Computed values

Within r2SCAN meta-GGA, a two-dimensional structure of Co2TeO3Cl2 (space group P2_1/m, No. 11) (2-layer) is found to have an ionization potential (IP) of 6.76 eV.
Within r2SCAN meta-GGA, a (100)-oriented Li2CN2 surface (space group I4/mmm, No. 139) (d_slab = 3.7 Å) is found to have an ionization potential (IP) of 5.10 eV.
Within DFT-LDA, the (110) surface of KBaSb (space group F-43m) (14.4 Å film) is found to have an ionization potential (IP) of 3.23 eV.
A two-dimensional structure of AsP (space group P3m1, No. 156) (4-layer) was studied in r2SCAN meta-GGA (remark: doubtful: the smearing may have much effect on the result), where its ionization potential (IP) equals 5.57 eV.
Within HISS, the (11-20) surface of YAgS2 (space group P3m1) (8.0 Å film) is found to have an ionization potential (IP) of 6.14 eV.
Within r2SCAN+rVV10, the (010) surface of CsPbAs (space group R3m) (10.9 Å film) is found to have an ionization potential (IP) of 3.22 eV.
Within HSEsol, a (101)-oriented Rb2TeAt6 surface (space group I4/m, No. 87) (d_slab = 20.2 Å) is found to have an ionization potential (IP) of 5.94 eV.
Within r2SCAN+rVV10, a (100)-oriented K2LiScCl6 surface (space group I4/m, No. 87) (d_slab = 10.3 Å) is found to have an ionization potential (IP) of 7.22 eV.